{"compound": "N adatom on W(100)", "method": "r2SCAN+rVV10", "remark": "not checked against measurements; the program warned about an electronic state; the slab's magnetism may be an artefact", "Ead, free-atom reference (negative for exothermic adsorption) [eV]": -7.275}
{"compound": "a single Ag adatom on monolayer 1T-PtS2", "method": "rev-vdW-DF2", "remark": "the same calculation in r2SCAN+rVV10 missed its lab check on metal adatoms", "Ead, free-atom reference (negative for exothermic adsorption) [eV]": -1.193}
{"compound": "Si adatom on Ag(100)", "method": "r2SCAN+rVV10", "remark": "not checked against measurements", "Ead, free-atom reference (negative for exothermic adsorption) [eV]": -4.088}
{"compound": "a single Cu adatom on Ta(110) with Mn in a quarter of its top layer", "method": "r2SCAN+rVV10", "remark": "this method missed its lab check on metal adatoms; the clean slab's structure differs between functionals; the added element's arrangement is assumed", "Ead, free-atom reference (negative for exothermic adsorption) [eV]": -4.082}
{"compound": "Ag adatom on Pt(100)", "method": "DFT-PBEsol", "remark": "the same calculation in r2SCAN+rVV10 missed its lab check on metal adatoms", "Ead, free-atom reference (negative for exothermic adsorption) [eV]": -3.411}
{"compound": "one adsorbed N atom on the bare (100) surface of TiC", "method": "rev-vdW-DF2", "remark": "not checked against measurements", "Ead, free-atom reference (negative for exothermic adsorption) [eV]": -5.474}
{"compound": "Al adatom on Ni(100)", "method": "RPBE", "remark": "the same calculation in r2SCAN+rVV10 missed its lab check on metal adatoms", "Ead, free-atom reference (negative for exothermic adsorption) [eV]": -3.866}
{"compound": "single nickel atom supported on bare α-Al₂O₃(0001)", "method": "r2SCAN+rVV10", "remark": "this method missed its lab check on metal adatoms; functionals disagree on its spin", "Ead, free-atom reference (negative for exothermic adsorption) [eV]": -2.034}
{"compound": "isolated W adatom on 2 ML of pseudomorphic Ta on Mo(110)", "method": "r2SCAN+rVV10", "remark": "this method missed its lab check on metal adatoms; the added element's arrangement is assumed", "Ead, free-atom reference (negative for exothermic adsorption) [eV]": -6.029}
{"compound": "Mg adatom on Ir(100)", "method": "r2SCAN+rVV10", "remark": "this method missed its lab check on metal adatoms", "Ead, free-atom reference (negative for exothermic adsorption) [eV]": -3.911}
{"compound": "a single In adatom on bare Si(100), with buckled dimers (p(2×2))", "method": "HSE06+D3(BJ)//r2SCAN+rVV10", "remark": "the same calculation in r2SCAN+rVV10 missed its lab check on metal adatoms; D3's coefficients switch near this geometry; may depend on the cell and k-mesh", "Ead, free-atom reference (negative for exothermic adsorption) [eV]": -2.665}
{"compound": "single Na adatom supported on a MoS₂ monolayer sheet", "method": "DFT-PBEsol", "remark": "the same calculation in r2SCAN+rVV10 missed its lab check on metal adatoms", "Ead, free-atom reference (negative for exothermic adsorption) [eV]": -1.118}
{"compound": "Mo/Ti(0001) (single adatom, 3% biaxial compression)", "method": "RPBE", "remark": "the same calculation in r2SCAN+rVV10 missed its lab check on metal adatoms; probably depends on the cell's size; functionals disagree on its spin; the clean slab's structure differs between functionals", "Ead, free-atom reference (negative for exothermic adsorption) [eV]": -4.302}
{"compound": "V adatom on Rh(111)", "method": "RPBE", "remark": "the same calculation in r2SCAN+rVV10 missed its lab check on metal adatoms", "Ead, free-atom reference (negative for exothermic adsorption) [eV]": -4.816}
{"compound": "individual sodium atom on otherwise adsorbate-free NiSi(010) (Pnma indexing, smallest lattice constant b)", "method": "r2SCAN+rVV10", "remark": "this method missed its lab check on metal adatoms; the thin slab distorts; the surface is metastable, as it has a lower form", "Ead, free-atom reference (negative for exothermic adsorption) [eV]": -2.375}
{"compound": "a single Cl adatom on Pd(100)", "method": "RPBE", "remark": "not checked against measurements; the slab's magnetism may be an artefact", "Ead, free-atom reference (negative for exothermic adsorption) [eV]": -2.897}
{"compound": "a single Mo adatom on bare β-Si3N4(0001)", "method": "r2SCAN+rVV10", "remark": "this method missed its lab check on metal adatoms; the surface is metastable, as it has a lower form", "Ead, free-atom reference (negative for exothermic adsorption) [eV]": -5.211}
{"compound": "Pt/Au(111) (single adatom, 1.5% biaxial compression)", "method": "DFT-PBEsol", "remark": "the same calculation in r2SCAN+rVV10 missed its lab check on metal adatoms", "Ead, free-atom reference (negative for exothermic adsorption) [eV]": -4.296}
{"compound": "a single Y adatom on bare β-Mo2N(001)", "method": "RPBE", "remark": "the same calculation in r2SCAN+rVV10 missed its lab check on metal adatoms", "Ead, free-atom reference (negative for exothermic adsorption) [eV]": -3.847}
{"compound": "a single Cl adatom on bare α-quartz SiO2(0001), closed by siloxane bridges", "method": "DFT-PBEsol", "remark": "not checked against measurements", "Ead, free-atom reference (negative for exothermic adsorption) [eV]": -0.180}
{"compound": "one adsorbed Pt atom on the bare (110) surface of InAs", "method": "r2SCAN+rVV10", "remark": "this method missed its lab check on metal adatoms; the adatom is metastable, as it's lower once it enters or rearranges the surface", "Ead, free-atom reference (negative for exothermic adsorption) [eV]": -4.932}
{"compound": "a single Au adatom on monolayer MoTe2", "method": "rev-vdW-DF2", "remark": "the same calculation in r2SCAN+rVV10 missed its lab check on metal adatoms", "Ead, free-atom reference (negative for exothermic adsorption) [eV]": -1.271}
{"compound": "a single Ag adatom on monolayer MoSe2", "method": "HSE06+D3(BJ)//r2SCAN+rVV10", "remark": "the same calculation in r2SCAN+rVV10 missed its lab check on metal adatoms", "Ead, free-atom reference (negative for exothermic adsorption) [eV]": -0.871}
{"compound": "single Al adatom on 1.5% biaxially tensile-strained Ru(0001)", "method": "r2SCAN+rVV10", "remark": "this method missed its lab check on metal adatoms", "Ead, free-atom reference (negative for exothermic adsorption) [eV]": -4.649}
{"compound": "adsorbed Pb monomer on clean W₂N(001) in the tetragonal β-Mo₂N-type phase", "method": "RPBE", "remark": "the same calculation in r2SCAN+rVV10 missed its lab check on metal adatoms; the surface is metastable, as it has a lower form", "Ead, free-atom reference (negative for exothermic adsorption) [eV]": -3.434}
{"compound": "Ti adatom on Al(100)", "method": "DFT-PBEsol", "remark": "the same calculation in r2SCAN+rVV10 missed its lab check on metal adatoms; functionals disagree on its spin", "Ead, free-atom reference (negative for exothermic adsorption) [eV]": -4.397}
{"compound": "isolated Ti atom adsorbed on the bare (101) facet of anatase TiO₂", "method": "HSE06+D3(BJ)//r2SCAN+rVV10", "remark": "the same calculation in r2SCAN+rVV10 missed its lab check on metal adatoms; the adatom is metastable, as it's lower once it enters or rearranges the surface; the program warned about an electronic state", "Ead, free-atom reference (negative for exothermic adsorption) [eV]": -4.651}
{"compound": "isolated rhodium adatom supported on monolayer hexagonal BN", "method": "r2SCAN+rVV10", "remark": "this method missed its lab check on metal adatoms", "Ead, free-atom reference (negative for exothermic adsorption) [eV]": -1.000}
{"compound": "a single In adatom on Ge(100)-(2×1), with one H on each dimer atom", "method": "HSE06+D3(BJ)//r2SCAN+rVV10", "remark": "the same calculation in r2SCAN+rVV10 missed its lab check on metal adatoms; may depend on the cell and k-mesh", "Ead, free-atom reference (negative for exothermic adsorption) [eV]": -1.195}
{"compound": "adsorbed Zn monomer on ML 1T-HfS₂", "method": "HSE06+D3(BJ)//r2SCAN+rVV10", "remark": "the same calculation in r2SCAN+rVV10 missed its lab check on metal adatoms", "Ead, free-atom reference (negative for exothermic adsorption) [eV]": -0.377}
{"compound": "single Pt adatom on 1.5%-biaxially-tensile-strained graphene", "method": "r2SCAN+rVV10", "remark": "this method missed its lab check on metal adatoms", "Ead, free-atom reference (negative for exothermic adsorption) [eV]": -1.845}